DFT results

According to SOGGA, Ba4SrCaN2Bi2 in Cmmm has an incompressibility of 43 GPa.
According to r²SCAN, MgIn$_2$HfO$_6$ in R$\bar{3}$ has a ΔE$_f$ of -2.6 eV/atom.
According to r²SCAN, Pb$_3$Sn$_2$HgS$_6$ in C2/m has a mean atomic volume of 25 Å^3/atom.
According to HSE06, Sc5FeAg4 in P4/mmm has a mean atomic volume of 19 Å^3/atom.
According to r²SCAN, Hf$_2$FePtSb$_2$ in I$\bar{4}$2d has a ΔE$_f$ of -0.7 eV/atom.
According to PBEsol, YMnC in P42/mmc (remark: not the ground state) has a ΔE$_f$ of -0.2 eV/atom.
At the EAM (force field) level, CuMo8 in I4/mmm (+0.5% uniaxial strain along [110]) shows an E$_{strain}$ of 0.332 meV/atom and a uniaxial stress (+ tensile, − compressive) of 1.395 GPa.
According to MACE-MPA-0 (machine-learned potential), Lu2Os2O7 in Fd-3m (remark: without LO-TO splitting) has an ω$_{max}$(Γ) of 666 cm⁻¹.
At the CAM-B3LYP level, Li$_2$PbMnCl$_6$ in P$\bar{1}$ (spins parallel) shows a maximum local spin moment of 4.537 Bohr magnetons.
At the r²SCAN+SOC level, Hf$_2$Ge in I4/mcm (+1.5% uniaxial strain along [001]) (remark: doubtful) shows a near-Fermi-level density of states (DOS, window half-width ≈ 0.2 eV) of 0.363 states/eV per atom.
At the TASK level, SrPbSCl$_2$ in P2/m (on the lattice of SrCaSCl2) shows a harmonic average of the effective mass of holes over crystal directions of 1.439 m₀.
At the CHGNet 0.3.0 (machine-learned potential) level, FeSeO$_4$ in Cmcm (remark: not the ground state; doubtful: it relaxed to a cell whose proportions differ from the given one's by over 8%; without LO-TO splitting) shows an ω$_{max}$(Γ) of 700 cm⁻¹.